Simulation summary

Be$_{2}$AlF$_{7}$ (beryllium aluminum fluoride) [P2$_{1}$, #4] by r²SCAN+rVV10 => net magnetic moment 0.00 μB/atom
NaBa2AgO4 [I4/mmm] by r²SCAN+rVV10 => binding energy of the indirect exciton with the ions' screening 0.2390 eV, binding energy of the lowest exciton with the ions' screening 0.2390 eV, radius of the lowest exciton with the ions' screening 3.9 Å, share by which the ions weaken the lowest exciton's binding 49 %, phonon energy under which nine tenths of the ions' screening lies 75 meV
ZnMoO$_{4}$·H$_{2}$O [P$\bar{1}$, #2] by HSE => theoretical band gap 5.14 eV
ZnCuTeI [R3m, #160] by HSE => theoretical least direct gap 2.30 eV, density 5.52 g/cm³, energy above competing phases 11 meV/atom
SrBeSi$_{2}$ (strontium beryllium silicide) [Cmcm, #63] by vdW-DF-cx => formation energy -0.30 eV/atom
HgUO$_{4}$ (mercury uranium oxide) [Cmmm, #65] by r²SCAN => net magnetic moment 0.00 μB/atom
Na$_{7}$Pd$_{4}$As (sodium palladium arsenide) [P3m1, #156], NM calculation by r²SCAN => volume 24.9 Å³/atom
antiperovskite Mg$_{3}$AsN [Pm$\bar{3}$m, #221] by HSE => net magnetic moment 0.00 μB/atom